First-principles data

A neutral Cd vacancy (site 4 of 5) in MgCd5Se6 in P3m1 (48-atom cell) was studied in r2SCAN meta-GGA, where its calculated widest gap near the Fermi level equals 1.327 eV and its calculated gap between filled and empty levels equals 0.000 eV.

A magnesium-on-aluminum substitution (MgAl) (next to 4 N) in trigonal Ga2Al2N3As in P3m1 (site fraction 1/8) was studied in GGA-PBE, where its density of states within about 0.4 eV of the Fermi level equals 0.079 states/eV per atom.

Within HSE06 hybrid DFT, rhombohedral Zn2SSe(11-20) surface in R3m (7.9 Å slab) is found to have a calculated band gap of 3.19 eV.

The (010) surface of Al2B2N3P in Cm (4.0 Å film) was studied in GGA-PBEsol, where its calculated band gap equals 0.57 eV.